Calculated properties

AlN(0001) with a 3:4 ratio of adsorbed F to top-layer Al, surface Al atom (bonded to 3 N and F; 1.8 Å below the adsorbate-free surface's top heavy atom) beside intact adsorbed ZrCl4, at a coverage of 1.00/nm² by r²SCAN ΔSCF on r²SCAN+rVV10 geometries (remark: its lab check passed, but had no case like this; the slab has an unscreened polarization field; the slab's own field lowers the top's lines by roughly 0.55 eV against the substrate's; a bond of the surface opens) => Al 2p3/2 binding energy shift relative to the substrate peak 0.83 eV, Al 2p3/2 initial-state shift vs. the substrate line 0.56 eV
(101̄0) surface of LaCl₃, top La atom (originally bonded to 8 Cl) carrying 1 NMe3, surface unit cell of 1.96 nm² by r²SCAN+rVV10 => Bader partial charge on the lanthanum atom 2.15 e, sum of the Bader charges of the ligands 0.06 e, La atom outward displacement 0.32 Å, shortest La–surface bond length 2.91 Å, remaining surface coordination of the La atom, ligands excluded 8
a-HfO₂ with OH coverage of 6.7 nm⁻², surface O atom (bonded to H and Hf, and to Si of the adsorbate; accepting an H bond from O; level with the adsorbate-free surface's top heavy atom) beside intact adsorbed SiF2, at a coverage of 0.84/nm² by HSE06 ΔSCF on r²SCAN+rVV10 geometries (remark: its lab check passed, but had no case like this; one small patch, and a learned potential made the glass) => O 1s core-level binding energy (CLBE, from the surface's pre-adsorption vacuum level, aligned to one measured peak) 537.37 eV, O 1s binding energy shift relative to the substrate peak 3.02 eV
gaseous Ga2(C7H17N2O)2(Me)4 in the saturated vapor over solid Ga2(C7H17N2O)2(Me)4 (C7H17N2O has SMILES CN(C)CC([O-])CN(C)C), hypothetical molecular crystal, packing as in the In analogue, space group P1̄, 1 formula unit per primitive cell, disorder removed by choosing one ordered arrangement by PBE0-D4//rev-vdW-DF2 (remark: the same calculation in rev-vdW-DF2 missed its lab check on differences between like compounds; melting and decomposition are ignored; this method overstates metal-organics' vapor pressures, on average over tenfold) => mol. frac. at temp. where VP is 1 Torr 0.073